| compound | symmetry | case | functional | remark | result |
|---|---|---|---|---|---|
| Si(100) covered by Er3Si5 | - | - | DFT (r2SCAN) | - | interfacial energy per unit area (γ_int) 0.942 J/m² |
| hexagonal Zn(0001) on a cubic Ge(111) substrate | - | - | r2SCAN+rVV10 | - | shortest interfacial contact distance 2.52 angstrom; interface dipole potential step ΔV -0.839 eV |
| cubic SrSe(100)/orthorhombic Rb2PtS2(011) heterostructure | - | - | r2SCAN+rVV10 with HSE06 band edges | - | VBO (SrSe − Rb2PtS2) -0.832 eV; CBO (SrSe − Rb2PtS2) -0.302 eV |
| Ta4Co5Si3 | Amm2 | - | DFT (r2SCAN) | the magnetic order is undecided | maximum atomic magnetic moment μ_max 0.14 μB; magnetisation μ0M 0.06 T; abs(P(EF)) 5 %; energy by which FM order is favored over the best competing order 3 meV per magnetic atom |
| β-PbF2(111)/monoclinic HfS3(001) heterostructure, coincidence cell 2 | - | - | r2SCAN+rVV10 with HSE06 band edges | - | VBO (PbF2 − HfS3) -0.784 eV; CBO (PbF2 − HfS3) 2.71 eV |
| hexagonal Ta2Nb10SnC4P7 | P-6m2, No. 187 | - | DFT (r2SCAN) | - | net magnetic moment μ 0.00 μB per atom |
| amorphous Si0.6Al0.4O1.1N0.47 deposited on 4H-SiC | - | - | r2SCAN with hybrid band edges | a learned potential made the glass; this method failed a lab check: barrier for electrons | electron injection barrier 1.72 eV |
| InAs0.5P0.5/In0.3125Al0.6875As0.9375P0.0625 on In0.3125Al0.6875As0.9375P0.0625(001) | - | - | HSE06 + SOC | - | CBO (In0.3125Al0.6875As0.9375P0.0625 − InAs0.5P0.5) 0.801 eV; VBO (InAs0.5P0.5 − In0.3125Al0.6875As0.9375P0.0625) 0.287 eV; calculated bandgap of InAs0.5P0.5 0.843 eV; calculated bandgap of In0.3125Al0.6875As0.9375P0.0625 1.93 eV |
| tetragonal CuAlS2(101) on a cubic Si(110) substrate | - | - | r2SCAN+rVV10 | - | work of separation (WoS) 1.47 J/m²; shortest interfacial contact distance 2.24 angstrom; interface dipole potential step ΔV -0.156 eV |
| In0.125Ga0.875N/AlN on Al0.625Ga0.375N(0001) | - | - | HSE06 + SOC | - | CBO (AlN − In0.125Ga0.875N) 1.81 eV; calculated bandgap of In0.125Ga0.875N 2.73 eV; calculated bandgap of AlN 5.43 eV |
| trigonal TiTe2(0001) on a rock-salt NaH(100) substrate | - | - | r2SCAN+rVV10 | this method failed a lab check: work of separation | work of separation (WoS) 0.257 J/m² |
| cubic CaO(100)/cubic CdTe(100) heterostructure | - | - | r2SCAN+rVV10 with HSE06 band edges | - | VBO (CaO − CdTe) -1.37 eV; CBO (CaO − CdTe) 2.65 eV |
| fluorite CaF2(110)/post-perovskite CaPtO3(110) heterostructure | - | - | r2SCAN+rVV10 with HSE06 band edges | - | VBO (CaF2 − CaPtO3) -3.43 eV; CBO (CaF2 − CaPtO3) 2.96 eV |
| CdSe(10-10) covered by Ru2Si | - | - | r2SCAN with HSE06 band edges | this method failed a lab check: a barrier's change between two contacts on one III–V crystal; this method failed a lab check: a barrier's change between two nitrides or other such compounds on Si or Ge | Ec − EF at the interface 0.134 eV; EF − Ev at the interface 1.28 eV |
| tetragonal ZnF2(110) with a rutile RuO2(110) overlayer | - | - | r2SCAN+rVV10 with HSE06 band edges | this method failed a lab check: a barrier's change between two metals on one substrate | Ec − EF at the interface 2.51 eV; EF − Ev at the interface 3.65 eV |
| orthorhombic ErOsIr | Imma, No. 74 | partner: Cu(001) | r2SCAN+rVV10 | - | DFT (r2SCAN+rVV10) work of adhesion to the copper (001) surface 3.89 J/m²; r2SCAN+rVV10 wetting ratio with Cu(001) 0.95 |
| HfPd3In2 | P4/mmm | - | DFT (r2SCAN) | - | volume per atom 17.9 A^3/atom |
| cubic SrF2(110)/cubic CdTe(110) heterostructure | - | - | r2SCAN+rVV10 with HSE06 band edges | - | VBO (SrF2 − CdTe) -4.03 eV; CBO (SrF2 − CdTe) 3.75 eV |
| hexagonal CdSe(0001)A on a trigonal BaMg2P2(0001) substrate | - | - | r2SCAN+rVV10 | - | work of separation (WoS) 1.12 J/m²; shortest interfacial contact distance 2.65 angstrom; interface dipole potential step ΔV 0.901 eV |
| cubic NaBr(110) on an orthorhombic ScAlN2(010) [wurtzite (10-10)] substrate | - | - | r2SCAN+rVV10 | - | work of separation (WoS) 0.984 J/m²; shortest interfacial contact distance 2.32 angstrom; interface dipole potential step ΔV -0.346 eV |
| film of Ti(0001) on ZrO2-terminated BaZrO3(001) (cubic perovskite type) | - | - | r2SCAN+rVV10 | - | separation between the metal and substrate slabs 1.38 angstrom |
| trigonal SnS2(0001) on an orthorhombic PbCl2(100) substrate | - | - | r2SCAN+rVV10 | - | work of separation (WoS) 0.154 J/m²; shortest interfacial contact distance 3.31 angstrom; interface dipole potential step ΔV 0.0849 eV |
| cubic BP(100) with a hexagonal TaB2(10-12) overlayer, coincidence cell 2 | - | - | r2SCAN+rVV10 with HSE06 band edges | this method failed a lab check: a barrier's change between two metals on one substrate | Ec − EF at the interface 1.26 eV; EF − Ev at the interface 0.689 eV |
| Pm-3m MgAg(110) on Fm-3m CaO(100), fit 2 | - | - | r2SCAN+rVV10 | this method failed a lab check: work of separation | work of separation (WoS) 0.667 J/m² |